DFT results

With DFT-r2SCAN, we obtain for Cl substituting for Se (next to 1 Mg and 3 Sc) in Mg1 Sc4 Se8 Y1 in R3m (substituted fraction x = 1/16) a near-Fermi-level density of states (DOS, window half-width ≈ 0.4 eV) of 0.559 states/eV per atom. Calculations on Hf1 Nb1 O6 Pb2 in Fm3̄m with MACE-MPA-0 (machine-learned potential) yield a volume of 14 Å^3/atom. Calculations on Ga1 Mg3 in Pmmn with DFT (LDA) (remark: doubtful) yield a near-Fermi-level density of states (DOS, window half-width ≈ 0.4 eV) of 0.381 states/eV per atom. Calculations on the (001) surface of Sc4ZrN4 in I4/m (8.9 Å film) with DFT-r2SCAN yield an average nearest-neighbor distance of 2.167 Å, a z_max − z_min of the slab's atomic positions of 6.846 Å and a shortest interatomic distance of 2.146 Å. Calculations on Tl8Al in C2/m with DFT-HSE06 yield a theoretical bandgap of 0.0 eV. With DFT-HSE06, we obtain for Hg substituting for Cu in Cu1 In1 Te2 in I4̄2d (substituted fraction x = 1/10) a theoretical width of the largest electronic gap close to EF of 0.818 eV and a theoretical E_gap (HOMO-LUMO) of 0.000 eV. Experimentally, Cu1 In1 Te2 (I-42d) has a band gap of 0.97 eV (single crystal, 300 K, direct, n-type, In-annealed, optical absorption). Calculations on Cu2 O5 Sr3 in Immm with DFT-r2SCAN yield a near-Fermi-level density of states (DOS, window half-width ≈ 0.2 eV) of 0.222 states/eV per atom. With DFT-HSE06, we obtain for the (100) surface plane of Al5 As1 N1 P3 in Imm2 (film thickness 3.8 Å) an IP of 5.8 eV. With DFT-r2SCAN, we obtain for Na substituting for In (11-fold site) in Ni2In3 in P-3m1 (1 in 27) (remark: doubtful: the k-mesh, or the interpolation on it, may be too coarse) a lattice constant a of 4.375 Å and a cell length c of 5.322 Å. With DFT (LDA), we obtain for Cr1 Fe3 Ta2 in R3̄m a magnetic moment per atom of 0.0 μB/atom. Calculations on Co3 Fe1 in Pm3̄m with DFT-r2SCAN yield a volume of 11 Å^3/atom. Calculations on a neutral S vacancy (site 6 of 7) in Be3 Cd1 S7 Zn3 in R3m (relative to the pure elements, supercell of 42 atoms) with r2SCAN+D4 yield a defect formation enthalpy ΔHf of 1.5 eV.